{"formula": "IrAl", "sg": "#221", "case": "random vacancies on the Ir sublattice, defect-to-lattice-site ratio 6.1:100, corresponding to 12% of the iridium positions", "xc": "PBEsol", "shortest distance from Ir to the nearest Ir [Å]": 2.88, "shortest distance from Ir to the nearest Al [Å]": 2.50, "shortest distance from Al to the nearest Al [Å]": 2.68}